First-principles data

According to DFT-PBE, LiMn2Te4 (lithium manganese telluride) in Fd-3m, no. 227 (spins alternating (001) planes) has a density of states within about 0.4 eV of the Fermi level of 0.492 states/eV per atom, a largest spin moment on one atom of 3.405 μB and an energy relative to the ferromagnetic start of 12.30 meV per Mn atom.